DFT results

compound & symmetry & case & experiment & functional & remark & result \\
\hline
LaNi2Zn5 & - & (010) slab, about 7 Å thick (on the ordered crystal's own axes) & - & HSE & - & computed energy gap 0.0 eV \\
La4GeP2 & Cmcm & (110) facet, 8.1 Å film & - & LDA & - & DOS near EF (about ±0.2 eV) 0.796 states/eV per atom \\
Nb6TeS & Pm-3 & - & - & GGA-PBEsol & - & DOS near EF (about ±0.4 eV) 0.552 states/eV per atom; isotropic shear modulus μ (Hill approximation) 84.81 GPa; polycrystalline Young's modulus (Hill) 219.8 GPa; maximum phonon frequency at Γ (simulation cell) 287.5 cm⁻¹; Voigt-Reuss-Hill Poisson ratio ν_VRH 0.296; longitudinal sound speed in the polycrystalline material 5.735 km/s \\
theta-Al2O3 & - & phosphorus-on-aluminum substitution (6-fold site), 1 in 12 & undoped Al2O3 (θ, C2/m): band gap = 7.4 eV & DD-RSH-CAM & - & computed widest band gap in the vicinity of the Fermi level 6.013 eV; computed occupied-unoccupied gap 6.013 eV \\
ScFeCo2C & P4/mmm & - & - & MACE-MPA-0 (machine-learned potential) & - & volume per atom 11 A^3/atom \\
TiNi6Ge6 & P6/mmm & (10-11) facet, 11.3 Å film & - & r²SCAN & - & DOS near EF (about ±0.2 eV) 0.695 states/eV per atom; spin polarization near the Fermi level -5.71 %; highest spin moment of any atom 0.210 μB \\
Ba6S5Te & C2/m & bismuth-on-tellurium substitution, 1 in 4 & - & HSE06+SOC & - & computed occupied-unoccupied gap 0.977 eV \\
SrGaAlS4 & P4/nbm & (100) surface, 11.0 Å film & - & rev-vdW-DF2 & - & electron affinity (EA) 3.9 eV \\
D022 TaAl3 & - & palladium-on-aluminum substitution (site 2 of 2), 1 in 27 & - & optB86b-vdW & doubtful: it includes the strain energy of another functional's geometry & ΔE_sub -0.5 eV \\
V3Cr3Pd2 & R32 & - & - & SevenNet-0 (machine-learned potential) & - & aggregate shear-wave velocity VS 1.976 km/s; θD^el 282.5 K \\
MoW3Ru10Cu2 & Imm2 & - & - & HSE & - & DOS near EF (about ±0.4 eV) 0.541 states/eV per atom; mixing energy relative to W2Ru5Cu and Mo2Ru5Cu in the Amm2 structure 0.147 meV/atom \\
CdAs2 & I4_122 & molybdenum-on-cadmium substitution, 1 in 16 & - & rev-vdW-DF2 & doubtful: the moment doesn't fit the electron count, so bands are partly filled on this k-mesh & net magnetic moment of the simulation cell (spin only) 0.633 μB; highest spin moment of any atom 0.588 μB \\
AgCuIn2S4 & I-42m & (100) facet, 11.3 Å film & - & GGA-PBEsol & - & electron affinity (EA) 5.4 eV \\
Sn4PtS5Se5 & Cm & ultrathin sheet, 2 layers & - & HSE06+D3(BJ) & - & computed energy gap 1.7 eV \\
L12 Pd3Sn & Pm-3m & Bi substituting for Pd, 1 in 24 & - & vdW-DF2 & doubtful & ΔE_sub 1.8 eV \\
TiPdZnAl & F-43m & (110) facet, 10.9 Å film & - & GGA-PBEsol & - & DOS near EF (about ±0.2 eV) 0.397 states/eV per atom \\
IrCo4 & I4/mmm & (001) surface, 8.5 Å film & - & r²SCAN & - & WF 4.2 eV \\
KAg2VO4 & I-42m & - & - & HSE & - & computed energy gap 2.8 eV \\
NbW3S5Se3 & P3m1 & neutral sulfur-site vacancy (site 2 of 5), 36-atom cell, from the pure elements & - & PET-OMat-S (machine-learned potential) & doubtful: it includes the strain energy of another functional's geometry & defect formation energy 3.3 eV \\
ScTiP & P4/nmm & (101) facet, 13.1 Å film & - & rev-vdW-DF2 & doubtful: it includes the strain energy of another functional's geometry & surface energy σ 2.3 J m-2 \\
AuGaSe2 & P4_2/m & - & - & HSE & - & volume per atom 34 A^3/atom \\
Yb2FeS4 & I4_1/amd & copper-on-iron substitution, 1 in 4 & - & SOGGA & doubtful: it includes the strain energy of another functional's geometry & ΔE_sub -0.7 eV \\
BaCa2As2O8 & R-3 & - & - & r²SCAN & - & a 5.544 angstrom; c-axis length 19.91 angstrom \\
Sb2STe2 & R-3m & - & - & HSE06+D3(BJ) & - & computed widest band gap in the vicinity of the Fermi level 0.420 eV; computed occupied-unoccupied gap 0.420 eV \\